First-principles data

crystal  system  theory  remark  ΔE_seg^s, bulk Rh substitutional site → Rh fracture surface (negative if segregation is favored) [eV]
ruthenium at the coincidence-lattice interface between the (111) face of Rh and the (0001) face of Ti  1.00 nm² of interface per solute atom, supercell with 16:13 surface cells, rotation angle 13.9°, in-plane strains in Ti of 1.6% and 1.6%  r²SCAN  not checked against measurements; an idealized interface, with no sites tried inside the Ti; a lower structure may exist; the conductor would break within itself first  -0.11